Simulation summary

With r2SCAN on r2SCAN+rVV10 geometries, we obtain for a surface Ta atom (bonded to H and 4 N, and to Si of the adsorbate; 0.5 Å below the adsorbate-free surface's top heavy atom; one of 2 alike) beside reacted SiH3 (split into SiH (on N and Ta) and 2 × H (on Ta)) on clean, distorted cubic TaN(100) surface (coverage 0.65 per nm²) (remark: the thin slab distorts; the surface is metastable, as it has a lower form; other products may be lower) a Bader charge of Ta (ground state) of 1.49 e and a Bader charge of Ta (with the core hole, counting its charge) of 0.88 e.